## Ti3Mo2Ru2(11-23) slab [R-3m]
DFT (r2SCAN) results
surface energy γ: 3.0 J/m2

## Ni3Cr4O9 [C2/c]
DFT (r2SCAN) results
total magnetic moment per atom: 0.0 μ_B/atom

## Hf3N4 (trihafnium tetranitride) [P63/m], (10-11) facet
DFT (r2SCAN) results
remark: perhaps lowered by a distortion
surface energy γ: 1.5 J/m2

## Si4Te5Se3 [P21/c]
hybrid DFT (HSE06) results
calculated Eg: 2.2 eV

## RbAlTh2Ti2O10 [P21/c]
hybrid DFT (HSE06) results
calculated direct gap Eg^dir: 4.83 eV

## HfCd [P4/nmm]
DFT (r2SCAN) results
shear modulus μ: 39 GPa
Young's modulus: 102 GPa

## ScW2B4 [Immm]
DFT (r2SCAN) results
atomic volume: 10 Å³ per atom

## Ge2TeO6 [P31m]
r2SCAN+D4 results
formation energy from the elements: -1.5 eV atom⁻¹